Computed values

Cu self-adatom on Cu(111) with 25 at.% Al in the outermost layer / RPBE (remark: not checked against measurements; the added element's arrangement is assumed) / surface migration energy by the hopping mechanism, easiest direction 0.082 eV
single Mo adatom on Ru(0001) with both in-plane lattice constants reduced by 3% / r2SCAN+rVV10 (remark: not checked against measurements) / surface migration energy by the hopping mechanism, easiest direction 0.565 eV
single molybdenum adatom on the (110) surface of tungsten whose outermost layer is 25 at.% molybdenum / PBEsol (remark: not checked against measurements; the added element's arrangement is assumed) / surface migration energy by the hopping mechanism, easiest direction 0.785 eV
single Ru adatom on the Mo(110) surface whose outermost layer is one-quarter Co / PBEsol (remark: not checked against measurements; the added element's arrangement is assumed) / surface migration energy by the hopping mechanism, easiest direction 0.895 eV / surface exchange barrier 0.730 eV